Computed values

compound & symmetry & case & functional & wavenumber of the lowest-lying optical phonon at the Brillouin zone centre (negative if imaginary) [cm-1] & one-third of the trace of the high-frequency dielectric tensor & isotropically averaged refractive index n(λ → ∞) \\
\hline
monoclinic SnGe$_{2}$Si$_{3}$N$_{8}$ & Pm, no. 6 & pressurized to 5 GPa & DFT (r2SCAN) & 83.73 & 4.556 & 2.135 \\